DFT results

regular Sn-Al bond with added F near the interface of amorphous Al2O3 on SnO(001), 0.7 Å into the SnO from interface 1
functional: r2SCAN+rVV10
remark: one site in one model; one charge is only metastable; the passivant doesn't stay bonded at the defect; the same calculation in HSE06 missed its lab check
trap energy E$_{T}$ − E$_{V}$ for the +1/-1 transition, with respect to the SnO valence band: -0.41 eV